HSE06 ΔSCF on r²SCAN+rVV10 geometries run on HfO₂ (amorphous, bare surface), O atom (bonded to H and C, and to Hf of the surface; donating an H bond to O) of intact adsorbed MeOH, coverage 0.84 per nm² (remark: its lab check passed, but had no case like this; one small patch, and a learned potential made the glass; at best metastable, as a reacted form is lower) finished: E_B(O 1s) (adsorbate-free surface E_vac = 0, calibrated to one experimental line) = 538.90 eV, E_B(O 1s) − E_B(substrate O 1s) = 3.28 eV
HSE06 ΔSCF on r²SCAN+rVV10 geometries run on α-cristobalite SiO2(101) with 4.9 single silanols per nm², surface O atom (bonded to Si, and to B of the adsorbate; 0.1 Å below the adsorbate-free surface's top heavy atom; one of 2 alike) beside the adsorbed product of the step O-H* + O-BCl2* → (O)2BCl* + HCl (earlier: BCl3 binds at O-H and loses Cl as HCl), coverage 0.61 per nm² (remark: its lab check passed, but had no case like this; the product may have lower forms) finished: E_B(O 1s) (adsorbate-free surface E_vac = 0, calibrated to one experimental line) = 538.41 eV, E_B(O 1s) − E_B(substrate O 1s) = 0.46 eV